crystal & case & functional & remark & barrier to migrate 10 Å from its lowest site [eV] \\
\hline
extra molybdenum atom in a low-density model of amorphous SiO₂ & charge +1, mean over cells & HSE06 on r²SCAN geometries & not checked against measurements; the glass is a bond-switching model & 0.66 \\
extra W atom in amorphous phosphosilicate with eight Si per P & charge 0, mean over cells & HSE06 on r²SCAN geometries & not checked against measurements; the glass is a bond-switching model; a lower path may be missing & 4.60 \\
an extra Fe atom in amorphous Al2O3 & charge +2, mean over cells & DFT-r2SCAN & not checked against measurements; a learned potential made the glass; the glass settles at the lowest site, which raises the barrier & 2.79 \\
single interstitial Mo atom in a-Ge₂As₃Se₅ & charge 0, mean over cells & r²SCAN+rVV10 on r²SCAN geometries & not checked against measurements; a learned potential made the glass; charge or spin leaves the guest in some cells; the guest binds to a flaw of the glass in some cells; a lower path may be missing; a saddle is unconfirmed & 2.39 \\
extra Co atom in organosilicate glass (SiCOH), CH₂ bridge fraction 25% & charge 0, mean over cells & DD-PBE0 on r²SCAN geometries & not checked against measurements; the glass is a bond-switching model; an electronic state is unsure & 2.47 \\
interstitial Sc in porous organosilicate glass (SiCOH) (methyl:Si ratio 2:3) & charge +1, mean over cells & HSE06 on r²SCAN geometries & not checked against measurements; the glass is a bond-switching model; a lower path may be missing; a saddle is unconfirmed & 3.13 \\
excess Pt atom dissolved in fluorosilicate glass (SiOF) at 7% F & charge 0, mean over cells & DD-PBE0 on r²SCAN geometries & not checked against measurements; the glass is a bond-switching model & 1.40 \\
interstitial Ag in a-SiCN:H with 39 at.% H & charge 0, mean over cells & PBEsol on r²SCAN geometries & not checked against measurements; the glass is a bond-switching model & 0.61 \\